{"formula": "adsorbed Rh 4-mer on O-modified Ru(0001) (2×2 adlayer, θ = 1/4, hcp threefold sites)", "case": "without surface reaction", "xc": "r²SCAN+rVV10", "remark": "this method missed its lab check; a larger cell may hold a lower, longer shape; rests on an intact structure that is metastable against reacting with the surface; the slab's magnetism may be an artefact", "energy of the heaped or upright form less the flat-lying form [eV]": 0.89}
{"formula": "CFO(ads) → CF(ads) + O(ads) on the Ir(111) surface", "xc": "optB88-vdW//rev-vdW-DF2", "remark": "the same calculation in rev-vdW-DF2 missed its lab check", "Ea from the adsorbed reactant [eV]": 1.83}
{"formula": "clean Cu(111)", "case": "surface Cu atom (bonded to 9 Cu, and to F of the adsorbate; level with the adsorbate-free surface's top heavy atom; one of 5 alike) beside reacted GeF4 (split into F3Ge (on Cu) and F (on Cu)), adsorbate coverage of 1.14 per nm²", "xc": "r²SCAN+rVV10", "remark": "other products may be lower", "shortest Cu–Cu bond length [angstrom]": 2.47, "longest Cu–Cu bond [angstrom]": 2.63, "interatomic distance of the Cu-F bond (substrate to adsorbate) [angstrom]": 2.05}
{"formula": "amorphous In₂O₃", "case": "O atom (bonded to 3 In; 3.00 Å from the defect) at an O vacancy (charge 0; the missing O was bonded to 4 In; nearest metals In at 2.0 Å, In at 2.0 Å, In at 2.4 Å, In at 2.7 Å and In at 4.0 Å)", "xc": "r²SCAN", "remark": "such values missed their lab check; a learned potential made the glass; it may ionize in a larger cell", "¹⁷O quadrupole coupling constant (C_Q) [MHz]": 6.21, "ηQ": 0.16}
{"formula": "polar o-phase (Pca21) Hf₀.₅Zr₀.₅O₂ (011) film with 8 layers of metal ions and vacuum on both sides", "case": "polar axis c, Hf and Zr in alternate planes, at +1.5% biaxial strain, with 1 × (OH⁻ added on the positive face and H⁺ added on the negative face) per 39 Å² cell", "xc": "PBEsol on r²SCAN+rVV10 geometries", "remark": "not checked against measurements", "E_surf (mean of both faces, relative to the equally strained crystal and free H2O at 0 K) [J m-2]": 1.12, "energy relative to the bulk monoclinic (P21/c) phase without strain and free H2O at 0 K [meV per cation]": 413.0, "parent-crystal energy at the film's strain, referenced to the bulk monoclinic P21/c phase at zero strain [meV per cation]": 74.2}
{"formula": "NH₂(ads) → NH(ads) + H(ads) on the Mo(321) surface", "xc": "RPBE//rev-vdW-DF2", "Ea from the adsorbed reactant [eV]": 1.25}
{"formula": "OH-terminated amorphous SiO₂ (4.1 OH nm⁻²)", "case": "reaction [C2H3O2]* + HfCp(NMe2)3 → NMe2* + [C2H3O2]Hf(C5H5)(NMe2)2 (HfCp(NMe2)3 = (cyclopentadienyl)tris(dimethylamido)hafnium) at a full inhibitor layer of acetic acid (bound by AcOH + OH* → C2H3O2* + H2O; 3.4 per nm²), less one molecule per cell,, 1.45 nm² supercell", "xc": "ωB97M-V//r²SCAN+rVV10", "remark": "not checked against measurements; an unconfirmed saddle; one patch of a glass that a learned potential made; the slab has a lower form", "ΔETS (vs. separated reactants) [eV]": 0.02, "surface reaction barrier starting from the adsorbed state [eV]": 1.04}
{"formula": "KGa", "sg": "Pnma", "case": "r²SCAN geometry, b < c < a setting", "xc": "HSE", "remark": "this method found a gap on its coarse mesh, which may be false", "ballistic conductance per unit area across the (111) plane [×10¹⁵ S/m²]": 0.213}
{"formula": "La/P co-substituted rutile TiO₂ (1 La and 1 P per 8 f.u., each replacing one Ti)", "case": "lowest in energy of the arrangements tried, relaxed to σij = 0, P1 space group, indexed on the ideal rutile cell with a ≤ b", "xc": "PBEsol on r²SCAN+rVV10 geometries", "remark": "not checked against measurements; the rutile cell is partly reconstructed", "mean Z*aa(La) [e]": 4.13, "bb component of the Born effective charge tensor averaged over La sites [e]": 4.52, "mean lanthanum Born dynamical charge along c [e]": 4.61, "mean Z*aa(Ti) [e]": 4.62, "bb component of the Born effective charge tensor averaged over Ti sites [e]": 5.24, "mean titanium Born dynamical charge along c [e]": 5.94}
{"formula": "β-Si₃N₄", "case": "rhodium at the silicon position, net spin moment: 0 μB for charge +1, 1 μB for charge 0", "xc": "HSE", "mass-weighted lattice relaxation ΔQ between the +1 and 0 charge states [amu^½ Å]": 1.54, "ΔR_max between charge states +1 and 0 [angstrom]": 0.12}
{"formula": "the gas-phase reaction Bi(vinyl)Cl2 → BiCl2 + vinyl", "xc": "ωB97M-V//PBE0-D3(BJ)", "remark": "not checked against measurements", "BDE at 298 K [kJ/mol]": 232.6, "reaction Gibbs energy, ΔrG, at T = 298 K and p = 1 bar [kJ/mol]": 183, "reaction Gibbs energy, ΔrG, at T = 500 K and p = 1 bar [kJ/mol]": 148, "reaction Gibbs energy, ΔrG, at T = 700 K and p = 1 bar [kJ/mol]": 113}
{"formula": "Sc on the Al site at the 180° domain boundary on the (101̄0) plane in wurtzite AlN", "case": "-2% in-plane (0001) biaxial strain, zigzag inversion domain wall IDB*, charge 0, wall coverage of one defect per 92 Å², sideways motion with the wall held flat", "xc": "r²SCAN on r²SCAN+rVV10 geometries", "remark": "not checked against measurements", "domain-wall step barrier through the defect, easier direction [eV]": 3.867, "energy barrier for the DW to step through the point defect, hard direction of motion [eV]": 3.919, "overall energy barrier for the domain wall to pass the defect, easier direction [eV]": 3.929, "overall migration barrier of the domain wall past the defect in the harder direction [eV]": 3.952, "energy barrier for moving the defect-free domain wall over the same wall area [eV]": 3.798}
{"formula": "orthorhombic HfO₂ (space group Pbca, antipolar)", "case": "epitaxially strained to the (001) plane of the polar phase at +1% biaxial strain, in its own lowest-energy orientation", "xc": "DFT-LDA", "remark": "not checked against measurements", "total energy difference with respect to the Pca2_1 ferroelectric film [meV per formula unit]": -22.1}
{"formula": "gas-phase dissociative ionization e⁻ + Sn(hmds) → Sn + hmds⁺ (rearranged) + 2 e⁻", "case": "hmds: bis(trimethylsilyl)amido", "xc": "B2GP-PLYP-D3(BJ)//ωB97X-D3(BJ)", "remark": "not checked against measurements; an atom's spin-orbit lowering may be too small", "thermodynamic threshold (T = 0 K) [eV]": 8.97}
{"formula": "corundum (Al₂O₃)", "case": "gallium at the aluminum position, net spin moment: 1 μB for charge -1, 0 μB for charge -2", "xc": "HSE", "remark": "one charge is never the lowest (negative U)", "transition level ε(-2/-1) measured from the VBM [eV]": 7.18, "transition level ε(-2/-1) measured down from the CBM [eV]": 0.93}
{"formula": "amorphous InGaZnO₄", "case": "Zn atom (bonded to 4 O; 2.88 Å from the defect) at an O vacancy (charge +2; the missing O was bonded to 1 In, 2 Ga and 1 Zn; nearest metals Ga at 2.3 Å, In at 2.4 Å, Ga at 2.5 Å, Ga at 2.8 Å and Zn at 2.9 Å)", "xc": "HSE06 on r²SCAN geometries", "remark": "such values missed their lab check; a learned potential made the glass", "⁶⁷Zn quadrupole coupling constant (C_Q) [MHz]": 34.1}